Calculated properties

When monoclinic (P21/c) ZrO2 with Ho on 12.5% of the cation sites and compensating vacancies on 3.12% of the O sites (stress-free, one quasi-random Zr28Ho4O62 cell) is calculated with DFT-LDA (remark: not checked against measurements), the smallest pseudocubic lattice constant is 5.133 Å, the bpc (apc ≤ bpc ≤ cpc) is 5.187 Å and the largest pseudocubic lattice parameter is 5.273 Å.

We ran hybrid DFT (HSE06) on a substitutional aluminum impurity at the tin site adjacent to a substitutional aluminum impurity at the tin site in rutile SnO₂ (P4₂/mnm, tetragonal) (ground-state structure at each charge state q) (remark: the supercell may bias an open shell's anisotropy; not checked against measurements) and found that its ΔEf (q = 0) at a hydrostatic volume change ΔV/V0 = -1.5% is -264 meV, its ΔEf (q = 0) at a hydrostatic volume change ΔV/V0 = +1.5% is 239 meV, its formation enthalpy change of the defect in charge state 0 with -2% equibiaxial strain in the (001) plane is -346 meV, its formation enthalpy change of the defect in charge state 0 with +2% equibiaxial strain in the (001) plane is 206 meV, its E_form(ε = -1%) − E_form(ε = 0), uniaxial σ ∥ [100], q = 0, lowest-energy orientation is -33 meV and its E_form(ε = +1%) − E_form(ε = 0), uniaxial σ ∥ [100], q = 0, lowest-energy orientation is 26 meV.

When AbbA BccB → AbbA CaaC sliding of GaSe-type In₂SSe (S-In-In-Se from the bottom) on GaSe-type In₂SSe (Se-In-In-S from the bottom) (stacking written from the bottom layer up, anion sites capitalized) is calculated with DFT-LDA (remark: not checked against measurements), the C11 component of the monolayer's 2D stiffness tensor is 61.6 N/m and the C12 component of the monolayer's 2D stiffness tensor is 17.8 N/m.

We ran r2SCAN+rVV10 on a t-Hf₀.₅Zr₀.₅O₂ (101) slab in vacuum (P42/nmc, 3 cation layers) (indices based on a 3.6 × 3.6 × 5.2 Å unit cell, alternating Hf/Zr layers, 4 substitution(s) of 2 F for one O per 45 Å² on each side) (remark: not checked against measurements; it may have no barrier to the lower form; only metastable) and found that its interlayer relaxation between cation layers 1 and 2 relative to the bulk (numbered from the surface with the higher vacuum level) is 0.9 % and its interlayer relaxation between cation layers 2 and 3 relative to the bulk (numbered from the surface with the higher vacuum level) is 0.8 %.

When the band of the scissor of GeH2 bonded to two Ge (mixed with the scissor of GeH2 bonded to Ge; one mode per cell) at the reacting site after the step Ge2H6(g) → Ge2H5* + H* (at the two atoms of one dimer (bare Si and bare Ge)) on clean, 2×1-reconstructed (001) face of silicon (simulation cell of 2.4 nm²) is calculated with DFT (PBEsol) (remark: not checked against measurements; the product may have lower forms), the IR intensity per cell with the field normal to the surface is 40 km/mol.

When a substitutional zirconium impurity at the silicon site adjacent to a substitutional sulfur impurity at the oxygen site in quartz (SiO₂) (P3₂21, trigonal) (N↑ − N↓ equivalent to 1 μB at q = -1 and 0 μB at q = -2) is calculated with HISS (remark: it has rearranged away from the named sites; a lower electronic state was found; such values missed their lab check), the Franck–Condon shift dFC in charge state -1, from the geometry of charge state -2 is 2.52 eV and the Franck–Condon shift dFC in charge state -2, from the geometry of charge state -1 is 2.43 eV.

When an ordered monolayer of the amine C12H27N (R-NH2 → RNH2*, R = dodecyl) on clean (101̄0) facet of AlN (3.24 molecules/nm², 1 per cell) is calculated with BEEF-vdW on rev-vdW-DF2 geometries (remark: this kind of calculation missed its lab check; such changes were mostly too negative; protons moved, so the layer isn't quite the equation's product), the work function shift ΔΦ on coating (vacuum-level step, excluding band bending) is -0.26 eV.

We ran r2SCAN on HSE06 geometries on a substitutional manganese impurity at the gallium site in GaN (charge +1, spin 3/2, about Cs symmetry, nucleus: Ga with 4 N at 1.93 to 2.00 Å, 3.21 Å from the atom with the most spin, mean of 2 alike) (remark: the isotropic part lacks core polarization; in a test radical the isotropic part was over 25% off the all-electron value) and found that its isotropic hyperfine parameter a(⁶⁹Ga) is 30.0 MHz and its Ga-69 dipolar hyperfine constant A_dip (A∥ = A_iso + 2A_dip) is 1.76 MHz.